Computed values

r2SCAN+rVV10 predicts that amorphous In10S71Se19 has an energy of formation ΔE_f of -0.063 eV per atom.